{"formula": "TiLi", "sg": "No. 221", "xc": "SevenNet-0 (machine-learned potential)", "volume [Å^3/atom]": 14}
{"formula": "Si3C", "sg": "No. 160", "xc": "PBEsol", "volume [Å^3/atom]": 14}
{"formula": "LaCu3Pt2", "sg": "No. 191", "xc": "PET-OMat-S (machine-learned potential)", "volume [Å^3/atom]": 17}
{"formula": "CoCuAl2", "sg": "No. 31", "xc": "EAM (force field)", "remark": "doubtful: it relaxed to a cell whose proportions differ from the given one's by over 8%", "volume [Å^3/atom]": 14}
{"formula": "BiSb3O4Br4", "sg": "No. 107", "xc": "PBE+D3(BJ)", "volume [Å^3/atom]": 20}
{"formula": "zinc-blende SnC", "sg": "F-43m", "xc": "PET-OMat-S+D3(BJ) (machine-learned potential)", "volume [Å^3/atom]": 16}
{"formula": "Bi2Sb2SeTe5", "sg": "No. 12", "xc": "SevenNet-0+D3(BJ) (machine-learned potential)", "volume [Å^3/atom]": 32}
{"formula": "K2PtC2", "sg": "P-3m1", "xc": "r2SCAN+rVV10", "volume [Å^3/atom]": 23}
{"formula": "Hf2GeSiO8", "sg": "Pm", "xc": "PBEsol", "volume [Å^3/atom]": 11}
{"formula": "Co2CuAu3In6", "sg": "P2/m", "xc": "SevenNet-0 (machine-learned potential)", "volume [Å^3/atom]": 21}
{"formula": "Al6Ga2Te3Se5", "sg": "No. 6", "xc": "r2SCAN+D3(BJ)", "volume [Å^3/atom]": 27}
{"formula": "In4AsP3", "sg": "P-43m", "xc": "GFN1-xTB (tight binding)", "volume [Å^3/atom]": 27}